Calculated properties

At the MACE-MPA-0 (machine-learned potential) level, Au5Cu3 (space group I4/mmm) (-1.6% uniaxial deformation along [110]) shows a volume of 16.0 Å³ per atom.